Computed values

Mn on Si's site in diamond cubic Si (Fd-3m) (charge 0, spin 3/2, about C3v symmetry, nucleus: Si with 4 Si at 2.33 to 2.36 Å, 3.85 Å from the atom with the most spin, mean of 3 alike) was studied in HSE06 (remark: may be spin-contaminated; the isotropic part lacks core polarization), where its principal ²⁹Si hyperfine value (smallest in size) equals -2.43 MHz, its principal ²⁹Si hyperfine value (middle in size) equals -2.89 MHz and its principal ²⁹Si hyperfine value (largest in size) equals -3.53 MHz.